First-principles data

Within PBEsol, the band of the bend of OH bonded to two Hf (the higher in wavenumber of 2 such; one mode per cell) at the reacting site after the step O-H* + SiMe3(NMe2) → O-SiMe3* + HNMe2 on amorphous HfO₂ surface with 6.7 OH groups per nm² (A_cell = 1.2 nm²) (remark: not checked against measurements; one small patch, and a learned potential made the glass; the product may have lower forms) is found to have an IR intensity per cell with the field normal to the surface of 20 km/mol.
Within rev-vdW-DF2, the band of the antisymmetric deformation of CH3 bonded to N (4 modes per cell) at the reacting site after the step O-HfCl3* + Me2NNH2 → O-HfCl2(NHNMe2)* + HCl (earlier: HfCl4 binds at O-H and loses Cl as HCl) on α-cristobalite SiO2(101) with 4.9 single silanols per nm² (1.6 nm² cell) (remark: not checked against measurements; the product may have lower forms) is found to have an IR intensity per cell with the field normal to the surface of 14 km/mol.
The band of the C-H stretch of CH bonded to two C and three Mo (mixed with the C-H stretch of CH bonded to two C, Mo and Pt; the higher in wavenumber of 2 such; one mode per cell) at the reacting site after the step Pt(MeCp)Me3 → Pt(MeCp)Me2* + Me* on bare (110)-oriented Mo (A_cell = 1.1 nm²) was studied in r²SCAN+rVV10 (remark: not checked against measurements; other bonds also changed, which the equation doesn't show; the product may have lower forms), where its IR intensity per cell with the field normal to the surface equals 0.0 km/mol.
The band of the C-C stretch of CH3 bonded to C (mixed with the rock of CH3 bonded to C; antisymmetric N-C stretch of CH2 bonded to C and N; the higher in wavenumber of 2 such; one mode per cell) at the reacting site before the step O-SiH2(NEt2)* + H2O → O-SiH2(OH)* + HNEt2 (earlier: SiH2(NEt2)2 binds at O-H and loses NEt2 as HNEt2) on amorphous InGaZnO₄ surface with 6.9 OH groups per nm² (A_cell = 1.2 nm²) was studied in rev-vdW-DF2 (remark: not checked against measurements; one small patch, and a learned potential made the glass), where its IR intensity per cell with the field normal to the surface equals 1.9 km/mol.
Within r²SCAN+rVV10, the band of the Hf-N stretch of NH bonded to Hf and Si (one mode per cell) at the reacting site after the step N-H* + Hf(NEtMe)4 → N-Hf(NEtMe)3* + HNEtMe on (2×1)-reconstructed Si(100) surface with each dimer capped by one NH₂ and one H and all NH₂ on the same side of the row (A_cell = 1.2 nm²) (remark: not checked against measurements; the product may have lower forms) is found to have an IR intensity per cell with the field normal to the surface of 3.2 km/mol.
The band of the twist of SiH2 bonded to C and Si (mixed with the bend of SiH bonded to two Ge and Si; rock of CH3 bonded to Si; one mode per cell) at the reacting site after the step SiH3CH3(g) → SiH2CH3* + H* (at the two atoms of one dimer (bare Si and bare Si)) on clean Si0.25Ge0.75(001)-2×1 (2.5 nm² cell) was studied in rev-vdW-DF2 (remark: not checked against measurements; the product may have lower forms), where its IR intensity per cell with the field normal to the surface equals 0.1 km/mol.
Within PBEsol, the band of the O-H stretch of OH bonded to three Y (one mode per cell) at the reacting site before the step O-H* + SiMe3(NMe2) → O-SiMe3* + HNMe2 on Y₂O₃(111) (bixbyite, hydroxylated, 3.1 bridging OH/nm²) (A_cell = 1.9 nm²) (remark: not checked against measurements) is found to have an IR intensity per cell with the field normal to the surface of 7.5 km/mol.
Within rev-vdW-DF2, the band of the rock of CH3 bonded to Ga (the 2nd highest in wavenumber of 3 such; 2 modes per cell) at the reacting site after the step GaMe3 → GaMe2* + Me* on bare Ir(111) (1.0 nm² cell) (remark: not checked against measurements; the product may have lower forms) is found to have an IR intensity per cell with the field normal to the surface of 0.1 km/mol.
Within PBEsol, the band of the Si-N stretch of NH2 bonded to Si (one mode per cell) at the reacting site after the step N-Hf(NH2)(NMe2)2* + NH3 → N-Hf(NH2)2(NMe2)* + HNMe2 (earlier: Hf(NMe2)4 binds at N-H and loses NMe2 as HNMe2, then NH3 replaces the grafted group's NMe2 with NH2, releasing HNMe2) on β-Si₃N₄(0001) with NH₂ and NH coverages of 6.0 and 6.0 nm⁻² (A_cell = 1.5 nm²) (remark: not checked against measurements; another conformer than in r2SCAN+rVV10; the product may have lower forms; rough, from few k-points) is found to have a total in-plane IR intensity per cell (both components added) of 140 km/mol.
Within PBEsol, the band of the bend of OH bonded to two Zr (the highest in wavenumber of 4 such; 3 modes per cell) at the reacting site before the step O-H* + SiMe3(NMe2) → O-SiMe3* + HNMe2 on hydroxylated monoclinic ZrO₂(001) (bridging OH density 7.5 nm⁻²) (A_cell = 1.1 nm²) (remark: not checked against measurements) is found to have an IR intensity per cell with the field normal to the surface of 3.6 km/mol.
The band of the antisymmetric C-H stretch of CH3 bonded to Si (6 modes per cell) at the reacting site after the step O-H* + SiMe3(NMe2) → O-SiMe3* + HNMe2 on GaAs(110) passivated with one OH group on every outermost Ga and one H atom on every outermost As (A_cell = 1.4 nm²) was studied in PBEsol (remark: not checked against measurements; the product may have lower forms; rough, from few k-points), where its total in-plane IR intensity per cell (both components added) equals 33 km/mol.
Within r²SCAN+rVV10, the band of the torsion of CH3 bonded to N (mixed with the skeletal bend at Hf bonded to two Ge and three N; 4 modes per cell) at the reacting site after the step Hf(NMe2)4 → Hf(NMe2)3* + NMe2* on bare Ge(100), with buckled dimers (p(2×2)) (1.3 nm² cell) (remark: not checked against measurements; the product may have lower forms) is found to have an IR intensity per cell with the field normal to the surface of 4.5 km/mol.
Within PBEsol, the band of the umbrella of CH3 bonded to three Rh (one mode per cell) at the reacting site after the step InMe3 → InMe2* + Me* on bare (111)-oriented Rh (A_cell = 1.0 nm²) (remark: not checked against measurements; the product may have lower forms) is found to have an IR intensity per cell with the field normal to the surface of 9.2 km/mol.
The band of the bend of OH bonded to Ti (mixed with the torsion of OH bonded to Ti; the 3rd highest in wavenumber of 4 such; 2 modes per cell) on hydroxylated anatase TiO2(001), with 4.7 terminal OH per nm² (1.3 nm² cell) was studied in PBEsol (remark: not checked against measurements; the real surface's full reconstruction is left out), where its IR intensity per cell with the field normal to the surface equals 9.6 km/mol.
Within r²SCAN+rVV10, the band of the in-plane vibration of H bonded to three Ru (the higher in wavenumber of 2 such; one mode per cell) at the reacting site before the step Me* + H* → CH4 (earlier: CH4 dissociates at a bond to H) on bare (0001)-oriented Ru (A_cell = 1.0 nm²) (remark: not checked against measurements) is found to have an IR intensity per cell with the field normal to the surface of 0.0 km/mol.
Within PBEsol, the band of the bend of OH bonded to Al (mixed with the Al-O stretch of OH bonded to Al; motion of the slab's own bonds; the higher in wavenumber of 2 such; one mode per cell) at the reacting site before the step O-H* + HfCl4 → O-HfCl3* + HCl on amorphous Al₂O₃ surface with 7.2 OH groups per nm² (A_cell = 1.1 nm²) (remark: not checked against measurements; one small patch, and a learned potential made the glass; other bonds also changed, which the equation doesn't show; rough, from few k-points) is found to have a total in-plane IR intensity per cell (both components added) of 290 km/mol.